Task: estimate the r²SCAN+rVV10 and r²SCAN result for hexagonal CsErS2 (#194).
Answer: band center of the strongest IR absorption 178 1/cm, IIR of the strongest band 1063 km/mol, ΣI_IR 1393 km/mol and maximum polar LO phonon wavenumber 297 1/cm